First-principles data

At the MS1 level, Pt<sub>4</sub>Rh<sub>5</sub>(001) surface in I4/mmm, tetragonal (7.7 Å slab) shows a density of states within about 0.2 eV of the Fermi energy of 1.571 states/eV per atom.

According to rev-vdW-DF2, HfTiAuN in Cmcm has a density of states within about 0.2 eV of the Fermi energy of 0.330 states/eV per atom.

At the AM05 level, the (10-10) surface of Hf3Pd2In3 in P-62m (12.9 Å film) shows a density of states within about 0.2 eV of the Fermi energy of 0.753 states/eV per atom.

According to HSE12s, a (001) thin film of Al<sub>2</sub>CoNi<sub>2</sub> (approximately 7 Å thick, indexed in the ordered unit cell, with Cu on the outermost Ni sites) has a density of states within about 0.2 eV of the Fermi energy of 0.234 states/eV per atom, a spin polarization near E<sub>F</sub> of -22.52 % and a maximum local spin moment of 1.604 μ_B.

According to PBEsol, a (001) thin film of RhV (thickness t ≈ 13 Å (ordered-cell indices)) has a density of states within about 0.2 eV of the Fermi energy of 0.986 states/eV per atom.

According to SOGGA, the (001) surface of ZrIr4Sn6 in I-42m (9.6 Å film) has a density of states within about 0.2 eV of the Fermi energy of 0.501 states/eV per atom.

At the r²SCAN level, MgSn<sub>2</sub>(110) surface in C2/m, monoclinic (9.2 Å slab) shows a density of states within about 0.2 eV of the Fermi energy of 0.471 states/eV per atom.

According to mBEEF, a (100) thin film of BiLa<sub>2</sub>Rh<sub>2</sub> (thickness t ≈ 8 Å (ordered-cell indices)) has a density of states within about 0.2 eV of the Fermi energy of 0.386 states/eV per atom.

According to r²SCAN, N<sub>4</sub>NbZr<sub>3</sub>(11-20) surface in R-3m, rhombohedral (8.0 Å slab) has a density of states within about 0.2 eV of the Fermi energy of 0.523 states/eV per atom.

At the PBEsol level, Hf<sub>3</sub>Pd<sub>2</sub>Ru(110) surface in P4/mmm, tetragonal (6.8 Å slab) shows a density of states within about 0.2 eV of the Fermi energy of 0.806 states/eV per atom.

At the PBEsol level, the (100) surface of Ni5Zn2As in I4/mmm (9.0 Å film) shows a density of states within about 0.2 eV of the Fermi energy of 0.863 states/eV per atom.

At the BEEF-vdW level, GaSn<sub>2</sub>Y<sub>6</sub>(10-10) surface in P-62m, hexagonal (7.1 Å slab) shows a density of states within about 0.2 eV of the Fermi energy of 1.571 states/eV per atom.

According to LDA, hexagonal close-packed titanium has a density of states within about 0.2 eV of the Fermi energy of 1.239 states/eV per atom and an average band velocity magnitude at E<sub>F</sub> of 2.541 10⁵ m/s.

According to HISS, Au<sub>6</sub>Ca<sub>2</sub>Sb(10-10) surface in P-3m1, trigonal (16.5 Å slab) has a density of states within about 0.2 eV of the Fermi energy of 0.273 states/eV per atom.

At the r²SCAN level, the (11-20) surface of CoAg2Cu in R3m (6.8 Å film) shows a density of states within about 0.2 eV of the Fermi energy of 0.403 states/eV per atom, a spin polarization near E<sub>F</sub> of -29.16 % and a maximum local spin moment of 2.068 μ_B.

According to WC, AgAl<sub>4</sub>Co<sub>2</sub>(11-20) surface in R3m, rhombohedral (5.6 Å slab) has a density of states within about 0.2 eV of the Fermi energy of 0.803 states/eV per atom, a spin polarization near E<sub>F</sub> of -39.18 % and a maximum local spin moment of 1.497 μ_B.

At the r²SCAN+SOC level, the (110) surface of AuCu2Zn in Pmmm (13.1 Å film) shows a density of states within about 0.2 eV of the Fermi energy of 0.283 states/eV per atom.

At the HSE06+D3(BJ) level, a sheet of TaSn3S8 in C2/m (2 layers) shows a density of states within about 0.2 eV of the Fermi energy of 0.117 states/eV per atom.

At the PBEsol level, Ag<sub>2</sub>BaInSn in Imm2, orthorhombic shows a density of states within about 0.2 eV of the Fermi energy of 0.437 states/eV per atom, a Voigt–Reuss–Hill shear modulus of 18.50 GPa, a Hill-averaged Young's modulus of 49.87 GPa, a Poisson's ratio from the Hill-averaged bulk and shear moduli of 0.347, a polycrystalline longitudinal sound velocity of 3.251 km/s and a polycrystalline transverse sound velocity of 1.572 km/s.

According to r²SCAN, a (100) thin film of AlCu<sub>8</sub> (around 8 Å thick, {110} surface in the parent cubic setting, substitutional Co on the outermost Cu sites) has a density of states within about 0.2 eV of the Fermi energy of 0.517 states/eV per atom, a spin polarization near E<sub>F</sub> of -49.71 % and a maximum local spin moment of 2.138 μ_B.

According to HSE06, GeSc<sub>5</sub>Te<sub>4</sub>(100) surface in I4/m, tetragonal (13.7 Å slab) has a density of states within about 0.2 eV of the Fermi energy of 0.522 states/eV per atom.

At the sX-LDA level, LaIr2B2C in I4/mmm shows a density of states within about 0.2 eV of the Fermi energy of 0.256 states/eV per atom.

According to r²SCAN, O<sub>4</sub>PuSr(11-20) surface in R-3m, rhombohedral (5.8 Å slab) (remark: doubtful) has a density of states within about 0.2 eV of the Fermi energy of 0.311 states/eV per atom and a spin polarization near E<sub>F</sub> of 100 %.

According to PBEsol, the (11-20) surface of UPt2Sn in P63/mmc (6.2 Å film) has a density of states within about 0.2 eV of the Fermi energy of 1.868 states/eV per atom, a spin polarization near E<sub>F</sub> of 39.38 % and a maximum local spin moment of 1.953 μ_B.